Compound	Space group	System	measured	Functional	Remark	Result
MoMn	Cmmm	-	-	DFT-PBEsol	-	unit cell dimension a 3.070 Å; lattice parameter b 4.227 Å; c-axis length 4.077 Å; D_calc 9.469 g/cm³; mean nearest-neighbour (NN) spacing 2.552 Å; minimum interatomic distance 2.552 Å
Sr₂ZrTiO₆ (100) surface	I4/m	film thickness 5.7 Å	-	DFT-PBE	-	surface energy γ 0.8 J/m²
Sb₂STe₂	C2/m	-	-	DFT-PBE	-	heat of formation -0.1 eV atom⁻¹
V₆CdGe	Pm3̄	-	-	DFT-PBE	-	mean atomic volume 14 Å^3/atom
PtNiSi₂ (010) surface	Pmn2₁	film thickness 10.8 Å	-	DFT-PBE	-	WF 4.9 eV
Cd₅S₄Se	Cm	substitutional indium on the cadmium site (site 3 of 5), substituted fraction x = 1/15	-	WC	doubtful: it includes the strain energy of another functional's geometry	substitutional energy 0.8 eV
AuSb₂GaTe₅	P3m1	neutral gold vacancy, 36-site supercell	-	rVV10	-	mean radial shift ⟨Δr⟩ of the defect's first neighbours (negative if inward) 0.018 Å; maximum change in position of a host atom 0.196 Å
Si₂CGe (110) surface	I4̄2d	film thickness 8.8 Å	-	HSE03	-	calculated band gap 0.2 eV
Cu2Sb-type manganese aluminum germanide	P4/nmm	-	ordered moment 1.7 μB (Cu2Sb type, for Mn, M(I) site)	DFT-r2SCAN	-	DOS within ~0.2 eV of E_F 0.344 states/eV per atom; spin polarisation near the Fermi level 41.06 %; largest on-site spin moment 2.411 μ_B
SrCuSb	P6₃/mmc	substitutional germanium on the antimony site, substituted fraction x = 1/8	-	PET-MAD-S 1.6 (machine-learned potential)	-	substitutional energy 1.1 eV
HfTi₂NiSi₄	Pm	-	-	DFT-PBEsol	-	DOS within ~0.4 eV of E_F 0.558 states/eV per atom
Si₃GeN₄O₂	P1	-	-	DFT (LDA)	-	excess enthalpy over a mechanical mixture of Cmc21 Si₂N₂O and Cmc21 Ge₂N₂O -1.261 meV per atom
Li2AgSb	Cmcm	-	-	PET-OMat-S (machine-learned potential)	-	B_0 30 GPa
tetragonal tungsten disilicide (110) surface	-	film thickness 9.1 Å	-	DFT-PBEsol	-	mean nearest-neighbour (NN) spacing 2.523 Å; extent of the slab's atomic coordinates along the surface normal 6.901 Å; minimum interatomic distance 2.494 Å
WReO₆	P4/mmm	substitutional vanadium on the rhenium site, substituted fraction x = 1/4	-	PET-MAD-S 1.6 (machine-learned potential)	-	substitutional energy -1.3 eV
Cs₂LiInCl₄	P4mm	substitutional sulfur on the chlorine site (next to 1 Li), substituted fraction x = 1/16	-	SCAN	doubtful: it includes the strain energy of another functional's geometry	substitutional energy 3.6 eV